Calculated properties

r2SCAN predicts that missing O atom with N added, near the boundary of amorphous HfO2 on amorphous InGa3Zn2O8 (0.2 angstroms inside the HfO2 (amorphous) from interface 1) (remark: one site in one model; includes a wider rearrangement of the stack; a lower structure may be missing; not checked against measurements) has a binding energy with respect to atomic N (positive = exothermic binding), q = +2 → +2 of 2.95 eV and an Eb(N) at EF = EC of a-InGa3Zn2O8 (vs. free N atom, Eb > 0 means bound) of 3.27 eV.
r2SCAN predicts that missing O atom with N added, near the boundary of amorphous SiO2 on amorphous InGaZnO4 (6.4 angstroms inside the InGaZnO4 (amorphous) from interface 1) (remark: one site in one model; includes a wider rearrangement of the stack; not checked against measurements) has a binding energy with respect to atomic N (positive = exothermic binding), q = +1 → +1 of 3.79 eV.
r2SCAN predicts that an O vacancy with added N near the interface of amorphous HfO2 on amorphous In3GaZn2O8 (0.5 Å into the amorphous In3GaZn2O8 from interface 2) (remark: one site in one model; the defect moves or rebonds away from this site; a lower structure may be missing; not checked against measurements) has a binding energy of N relative to a free N atom (positive if bound), Fermi level at midgap of amorphous In3GaZn2O8 of 1.70 eV and an Eb(N) at EF = EC of a-In3GaZn2O8 (vs. free N atom, Eb > 0 means bound) of 2.29 eV.
HISS predicts that an O vacancy with added N near the interface of monoclinic HfO2(001) on amorphous SiO2 (0.2 Å into the monoclinic HfO2 from interface 1) (remark: one site in one model; includes a wider rearrangement of the stack; not checked against measurements) has a binding energy with respect to atomic N (positive = exothermic binding), q = +1 → +1 of 5.61 eV.
HSE06 gives missing O atom with N added, near the boundary of amorphous Al2O3 on amorphous InGa3Zn2O8 (2.6 angstroms inside the InGa3Zn2O8 (amorphous) from interface 1) (remark: one site in one model; includes a wider rearrangement of the stack; a lower structure may be missing; not checked against measurements) a binding energy with respect to atomic N (positive = exothermic binding), q = +2 → +2 of 2.67 eV, an energy required to remove the N atom to a free atom, with the Fermi level at the VBM of amorphous InGa3Zn2O8 of 2.67 eV and a binding energy of N relative to a free N atom (positive if bound), Fermi level at midgap of amorphous InGa3Zn2O8 of 2.88 eV.
HISS gives missing O atom with N added, near the boundary of amorphous Al2O3 on amorphous InGaZnO4 (0.4 angstroms inside the Al2O3 (amorphous) from interface 2) (remark: one site in one model; includes a wider rearrangement of the stack; not checked against measurements) a binding energy with respect to atomic N (positive = exothermic binding), q = +1 → +1 of 4.06 eV.
HISS gives missing O atom with N added, near the boundary of amorphous Al2O3 on amorphous InGaZn4O7 (6.4 angstroms inside the InGaZn4O7 (amorphous) from interface 1) (remark: one site in one model; not checked against measurements) a binding energy with respect to atomic N (positive = exothermic binding), q = 0 → 0 of 3.25 eV and an Eb(N) at EF = EC of a-InGaZn4O7 (vs. free N atom, Eb > 0 means bound) of 5.24 eV.
HISS gives a complex of one oxygen vacancy and one added nitrogen atom near the boundary between an amorphous Al2O3 film and bixbyite-phase In2O3(001) (located in bixbyite-type In2O3 at a distance of 7.3 Å from interface 1) (remark: one site in one model; includes a wider rearrangement of the stack; not checked against measurements) a binding energy relative to an isolated N atom (positive when bound) with the Fermi level at the valence band maximum of bixbyite In2O3 of 3.08 eV.